{"formula": "monoclinic P21/c HfO2 with 6.25% cation-site Tb doping and 1.56% of O sites vacant for charge compensation", "case": "fully relaxed Hf30Tb2O63 supercell, one special quasi-random structure", "xc": "r2SCAN+rVV10", "mean Bader charge of Tb [e]": 2.20, "mean Bader charge of Hf [e]": 2.72, "mean Bader charge of O [e]": -1.36}